DFT results

Within HSE06, the (112̄0) face of trigonal ZrNbAlC (P3̄m1) (slab thickness = 8.0 Å) is found to have a density of states N(E) averaged over approximately E_F ± 0.2 eV of 0.455 states/eV per atom.
Within r2SCAN+D3(BJ), Zn substituting for Al (ZnAl) (8-fold site) in tetragonal Y₃ScAl₄ (P4/mmm) (1/16 substitution) is found to have a density of states N(E) averaged over approximately E_F ± 0.4 eV of 0.438 states/eV per atom.
triclinic Au₅GaSn₄ (P1) was studied in r2SCAN, where its density of states N(E) averaged over approximately E_F ± 0.4 eV equals 0.384 states/eV per atom.
A slab cut parallel to the (101̄0) plane of TaW₆ (approx. thickness: 10 Å, orientation: {541} (parent cubic basis)) was studied in HISS, where its electron work function equals 4.74 eV.
Vanadium substituting for Ta (next to 5 Ta and 3 W) in rhombohedral Ta₄W₃ (R3̄m) (1/16 substitution) was studied in HSE06, where its density of states N(E) averaged over approximately E_F ± 0.4 eV equals 0.704 states/eV per atom.
Neutral interstitial Ga (Gaᵢ) in rhombohedral Ga₃Al₅P₇As (R3m) (48 atoms per supercell) was studied in HSEsol (remark: doubtful: the moment doesn't fit the electron count, so bands are partly filled on this k-mesh), where its calculated largest eigenvalue gap in the neighborhood of the Fermi level equals 1.568 eV, its calculated E_LUMO − E_HOMO equals 0.000 eV, its net spin magnetic moment per cell equals 0.501 μ_B and its maximum spin magnetic moment on a single atom equals 0.030 μ_B.
Within r2SCAN+SOC, the (001) face of monoclinic VPt₄Pd₂ (C2/m) (slab thickness = 12.2 Å) is found to have an electron work function of 5.16 eV.
The (11-20) surface of V3Ru3Ga2 (R3m) (8.4 Å film) was studied in PET-OMAD-S (machine-learned potential), where its surface energy per unit area equals 2.32 J m-2.
The (100) face of monoclinic PtPd₂Ag₆ (C2/m) (slab thickness = 16.9 Å) was studied in HSE06, where its density of states N(E) averaged over approximately E_F ± 0.2 eV equals 0.227 states/eV per atom.
Within r2SCAN, the (10-10) surface of Zr2Fe3Si (P63/mmc) (4.3 Å film) is found to have an average distance from each atom to its closest neighbor of 2.472 Å, a film thickness (nucleus to nucleus) of 3.127 Å and a smallest interatomic separation of 2.292 Å.
monoclinic Sc₅MoN₆ (C2/m) was studied in PET-OMat-S (machine-learned potential), where its lowest Γ-point phonon frequency excluding acoustic modes (imaginary reported as negative) equals 174.1 cm-1.
trigonal Zr₃S₂Se₄ (P3m1) was studied in r2SCAN+D3(BJ), where its lattice parameter a equals 3.752 Å and its cell parameter along the c axis equals 18.18 Å.
Within SevenNet-l3i5 (machine-learned potential), orthorhombic Ge₃Sn₂Pb₃ (Fmm2) (remark: doubtful: the cell and its end members may not have kept one structure) is found to have an excess enthalpy over a mechanical mixture of Fmm2 Ge₃Sn₅ and Fmm2 Ge₃Pb₅ of 34.16 meV per atom.
Within PBEsol, the (101̄0) face of hexagonal Y₃NiAl₃Ge₂ (P6̄2m) (slab thickness = 17.9 Å) is found to have a surface energy per unit area of 1.27 J m-2.
The (010) face of triclinic RuAgO₄ (P1̄) (slab thickness = 9.6 Å) was studied in r2SCAN+D3(BJ)-ATM, where its calculated bandgap energy equals 0.00 eV.
The (110) face of tetragonal Ti₂Nb₂CN₃ (P4/mmm) (slab thickness = 8.6 Å) was studied in HSE06 (remark: doubtful: it includes the strain energy of another functional's geometry), where its surface energy per unit area equals 1.42 J m-2.